Simulation summary

When dissociative attachment of a free electron to an isolated ZrI molecule to form Zr⁻ and I is calculated with B2GP-PLYP-D3(BJ)//ωB97X-D3(BJ) (remark: not checked against measurements; includes a large, rough spin-orbit shift; a ground state's spin is unsure; an atom's spin-orbit lowering may be too small), the minimum energy thermochemically required for the reaction at 0 K is 3.13 eV. When the dissociation of ZnHCl into ZnH and Cl in the gas phase is calculated with ωB97M-V//ωB97X-D3(BJ) (remark: not checked against measurements), the 0 K bond dissociation energy is 4.65 eV. We ran rev-vdW-DF2 on the transition state for diffusion of O into the Rh(111) surface (the most weakly bound atom of an adsorbed layer of 10.6 O atoms/nm² (6 per cell), with the others left on the surface, between its most stable site up to 2.15 Å deep and that 2.15 to 4.3 Å deep) and found that its height of the oxygen atom over the uppermost atoms of the pristine surface is -1.98 Å, its shortest O–Rh distance is 1.83 Å, its distance from O to its nearest O neighbor in the adlayer is 3.84 Å and its Bader charge on O is -0.80 e. We ran r2SCAN+rVV10 on a free-standing (110) film of 6 cation layers cut from tetragonal (P42/nmc) HfO2 (indexed on a 3.6 × 3.6 × 5.2 Å cell, 2×1 cell, bare, held to its symmetry) (remark: not checked against measurements; keeps its phase only while its symmetry is held) and found that its mean effective coordination number CN_eff for cation plane 1 from the top surface and its counterpart from the bottom surface is 4.9, its mean effective coordination number CN_eff for cation plane 2 from the top surface and its counterpart from the bottom surface is 6.3 and its mean effective coordination number CN_eff for cation plane 3 from the top surface and its counterpart from the bottom surface is 6.6. When the reaction [RuCl2(CO)3]2(g) + 10 SiH3Cl(g) → Ru2Si3(s) + 7 SiCl2(g) + 6 CO(g) + 15 H2(g) is calculated with ωB97M-V with measured sublimation enthalpies and rev-vdW-DF2's formation energy of the solid (remark: this method missed its lab check), the ΔHr at 298 K is 6.64 eV. When an Al atom (bonded to 3 N, and to Si of the surface) of intact adsorbed Al(NMe2)3 on bare Si(100) p(2×2) surface with tilted dimers (coverage 0.85 per nm²) is calculated with HSE06 ΔSCF on r2SCAN+rVV10 geometries (remark: its lab check passed, but had no case like this; its calibration, in a metal, may not carry over), the binding energy Eb of the aluminum 2p3/2 level with respect to the vacuum level of the surface without adsorbates (calibrated to one measured line) is 79.04 eV. When the reaction Ta(NH3)I3* → TaI3* + NH3* on N-terminated ε-TaN(10-11) is calculated with rev-vdW-DF2 (remark: this method puts whole depositions too far uphill), the ΔE_rxn (species adsorbed separately) is -0.75 eV. We ran GGA-PBEsol on the fcc Ir(111) / ~5 Å melt-quenched TaN / fcc Ir(111) junction (the lowest in energy of 3 small samples, listed from the bottom up, close-packed rows parallel, the two leads twinned) (remark: the same calculation in r2SCAN missed its lab check; a learned potential made the glass) and found that its minimum rigid work of separation over all cuts is 2.68 J m-2, its relaxed W_sep, weakest rigid-cut plane is 1.33 J m-2, its rigid W_sep of the interface between lower Ir and TaN is 5.95 J m-2 and its W_sep (rigid), TaN to upper Ir is 6.08 J m-2. When SiN on Mo(321) is calculated with optB88-vdW//rev-vdW-DF2 (remark: the same calculation in rev-vdW-DF2 missed its lab check), the energy of formation from NH3(g), SiH4(g) and H2(g) is -2.08 eV. When gaseous SbCl4 (name: antimony tetrachloride) is calculated with ωB97M-V//ωB97X-D3(BJ), the Cl 3p character of the excess-electron orbital in the relaxed anion is 67 %, the Sb 5s character of the excess-electron orbital in the relaxed anion is 18 %, the Sb 5p character of the excess-electron orbital in the relaxed anion is 13 % and the r_rms of the extra electron's orbital in the relaxed anion is 2.5 Å. We ran r2SCAN-D4//ωB97X-D3(BJ) on the gas-phase ligand exchange RuCp2 + AlCl3 → RuCpCl + AlCpCl2 (remark: not checked against measurements) and found that its enthalpy of the singlet transition state for step 1 of 2 relative to the separated reactants at 298 K is 50.6 kJ/mol. When S substituting for Ni at the Σ5 (310)[001] symmetric tilt grain boundary in CsCl-type NiAl (one solute atom per 0.78 nm²) is calculated with RPBE (remark: not checked against measurements), the Rice-Wang ΔW_sep per solute, most favorable free-surface site on either side of the fracture (< 0 embrittling) is -2.54 eV. We ran r2SCAN+rVV10 on a gain peak (mostly the symmetric C-H stretch of CH3 bonded to Si) in the infrared difference spectrum (after less before, reacting groups only, field normal to the surface, 20 cm-1 line width) of the step Si-H* + SiMe3(NMe2) → Si-SiMe3* + HNMe2 on 4H-SiC(0001) with each surface Si atom singly terminated by hydrogen (1.0 nm² cell) (remark: the product may have lower forms) and found that its harmonic vibrational frequency is 3011 cm^-1. When an unsupported (-111) nanosheet comprising 5 cationic layers of m-Hf0.5Zr0.5O2 (P21/c) (Hf and Zr in alternate planes, 1×2 cell, bare) is calculated with one-shot HSE06 on r2SCAN+rVV10 orbitals and geometries (remark: not checked against measurements; the k-mesh can miss a band edge), the electron affinity (EA) based on the bulk conduction band edge, averaged over the top and bottom surfaces is 2.50 eV. When layered hexagonal AlN doped with 16.7 cat% In, held flat (clamped to the wurtzite phase's (0001) plane at -3% biaxial strain, one quasi-random Al40In8N48 cell) is calculated with r2SCAN+rVV10 (remark: not checked against measurements), the a lattice parameter is 3.077 Å and the c is 5.451 Å. We ran PBE0-D3(BJ)//ωB97X-D3(BJ) on the gas-phase dissociative ionization e⁻ + MoO2Cl2(NMe3) → MoOCl2(NMe3) + O⁺ + 2 e⁻ (remark: not checked against measurements; a ground state's spin is unsure) and found that its minimum energy thermochemically required for the reaction at 0 K is 19.18 eV. When the gas-phase reaction YCp3(OMe2) → YCp3 + Me2O is calculated with a collision-limit estimate on r2SCAN-D4//PBE0-D3(BJ) (remark: not checked against measurements; at the collision or kT/h limit), the upper bound on log10(k∞/s⁻¹) at 300 °C is 13.1. When I atom transfer from adsorbed CH3I to the Si-terminated C54-TiSi2(111) surface, leaving CH3* is calculated with optB88-vdW//rev-vdW-DF2 (remark: not checked against measurements), the ΔE_rxn (species adsorbed separately) is -1.12 eV. We ran a mean-field microkinetic model on optB88-vdW//rev-vdW-DF2 (worse than guessing on published processes) on thermal ALD of CuAl2 on Al-terminated θ-CuAl2(001) from [Cu(iPr-amd)]2, then AlH(CH3)2 (doses: 10 Pa for 2 s then 100 Pa for 10 s, with 5 s purges, iPr-amd: N,N'-diisopropylacetamidinate) (remark: this model missed its lab check; the precursor already loosens a ligand as it lands; the model has no sink for the precursor's carbon, so any that stays limits growth; saturation is unsure, as dense layers rebuild the surface; the cycles deposit an excess of the co-reactant's metal, off the film's composition, with solid AlN favoured; the co-reactant alone keeps depositing its own metal) and found that its net Al growth per cycle at 400 °C is 470000 atoms/nm² and its net Cu growth per cycle at 400 °C is 0.39 atoms/nm². We ran HSE06 on r2SCAN geometries on an O atom (bonded to 3 In and 1 Zn at 2.10 to 2.18 Å) in underdense amorphous InGaZnO4 of density 5.53 g/cm³ (defect-free, quenched sample 3) (remark: such values missed their lab check; a learned potential made the glass; the sign means little, as η is near 1) and found that its C_Q (e²qQ/h) of ¹⁷O is -3.33 MHz. When the gas-phase dissociative electron attachment e⁻ + SiCpCl2 → SiCl2 + Cp⁻ is calculated with PBE0-D3(BJ)//ωB97X-D3(BJ) (remark: not checked against measurements), the minimum energy thermochemically required for the reaction at 0 K is -0.32 eV. When the transfer of one chlorine atom from adsorbed MoCl2 to the Mo/N-terminated β-Mo2N(001) surface to leave adsorbed MoCl is calculated with optB88-vdW//rev-vdW-DF2 (remark: this method puts whole depositions too far uphill), the ΔE_rxn (species adsorbed separately) is 0.35 eV. We ran r2SCAN+rVV10 on the reaction [C4H9S]* + Ru(tmm)(CO)3 → [C4H9S]Ru(tmm)(CO)2* + CO (Ru(tmm)(CO)3 = tricarbonyl(trimethylenemethane)ruthenium) at a full inhibitor layer of butanethiol (bound by BuSH + OH* → C4H9S* + H2O; 3.8 per nm²) on Ru(0001) surface covered by disordered RuO2 with 3.8 OH/nm² (Ru native-oxide model) (1.57 nm² cell) (remark: one patch of a glass that a learned potential made) and found that its partial charge of the reacting S atom at the transition state from Bader analysis is -0.23 e, its partial charge of the reacting Ru atom at the transition state from Bader analysis is 0.81 e and its partial charge of the reacting C atom at the transition state from Bader analysis is 1.18 e. We ran binary-encounter-Bethe (BEB) theory on Hartree-Fock orbitals with an ωB97M-V threshold on gaseous InMe3(OH2) (name: aquatrimethylindium) (remark: not checked against measurements) and found that its total ionisation cross section σ_ion for 70 eV electrons is 16.0 Å², its total ionisation cross section σ_ion for 100 eV electrons is 15.7 Å², its total ionisation cross section σ_ion for 200 eV electrons is 12.6 Å², its total ionisation cross section σ_ion for 500 eV electrons is 7.57 Å² and its total ionisation cross section σ_ion for 1000 eV electrons is 4.64 Å².